First-principles data

FePtNi6 [P4/mmm, no. 123], neutral vacancy on the iron sublattice, 32-atom supercell, referenced to the pure elements | SevenNet-0 (machine-learned potential) | ΔEf: 1.29 eV
Pb4SnSe4Te [R3m] | PET-OMat-S (machine-learned potential) | formation energy: -0.51 eV per atom
Ga3PAs2 (10-10) [P6_3mc, no. 186], 3.4 Å thick film | DFT-PBEsol | ionization potential: 5.31 eV
PI3 [R-3] | r2SCAN+D3(BJ) | V/N: 39.5 Å^3/atom
GaAlO3 [R3c, no. 161] | DFT-PBEsol | low-frequency dielectric constant: 12.6
SrPd4Pt [Cmmm, no. 65] | MACE-MPA-0 (machine-learned potential) | Voigt–Reuss–Hill shear modulus: 46.03 GPa | Hill-averaged Young's modulus: 120.4 GPa | maximum zone-centre phonon frequency ω_max of the modelled cell: 191.0 1/cm | alloy formation enthalpy from the P6/mmm parent compounds SrPt5 and SrPd5: -13.82 meV per atom | Poisson's ratio (Voigt–Reuss–Hill average): 0.308 | longitudinal wave velocity of the polycrystalline aggregate: 4.034 km s⁻¹
In6N5P [P3m1, no. 156], tin atom occupying an indium lattice site (site 6 of 6), with 5.56% tin | DFT-PBEsol | density of states N(E) averaged over approximately EF ± 0.4 eV: 0.095 states/eV per atom
In2GaAs2Sb [P-3m1, no. 164], neutral vacancy on the antimony sublattice, biaxially strained by -0.8% in the (0001) plane (ordered-cell indices), supercell of 24 atoms, chemical potentials of the pure elements | PET-OMat-S (machine-learned potential) | ΔEf: 0.05 eV
Y2In2Ga3AlN8 [Pm, no. 6] | LAK | calculated E_gap: 1.55 eV
D022 VAl3 [I4/mmm], (100) surface, 7.5 Å film | MACE-MPA-0 (machine-learned potential) | surface energy σ: 1.70 J m-2
rock-salt HfN (001), 13.5 Å thick film | DFT-PBEsol | surface energy σ: 1.67 J m-2
Sn2GeSeTe2 [P3m1], (11-20) surface, 8.5 Å film | DFT (LDA) | calculated lowest direct bandgap: 0.715 eV